## hexagonal gallium mononitride, N-Al pair (N_i–Al_Ga), charge +1, spin 1, about Cs symmetry, nucleus: Ga with 4 N at 1.90 to 1.98 Å, 2.68 Å from the atom with the most spin
r²SCAN on HSE06 geometries results
remark: the isotropic part lacks core polarization; in a test radical the isotropic part was over 25% off the all-electron value
isotropic hyperfine parameter a(⁶⁹Ga): 54.6 MHz
anisotropic part (A∥ − a_iso)/2 of the ⁶⁹Ga hyperfine interaction: 11.2 MHz

## β-gallia in C2/m, vacancy-Si pair (V_Ga–Si_Ga), charge -1, spin 1/2, on the Ga site with 4 O at a mean 1.84 Å and the Ga site with 4 O at a mean 1.84 Å, about Cs symmetry, nucleus: Ga with 6 O at 1.91 to 2.05 Å, 2.05 Å from the atom with the most spin, mean of 2 alike
HSE06 results
remark: this charge is never the stable one; the isotropic part lacks core polarization
isotropic hyperfine parameter a(⁶⁹Ga): -83.8 MHz
anisotropic part (A∥ − a_iso)/2 of the ⁶⁹Ga hyperfine interaction: 1.30 MHz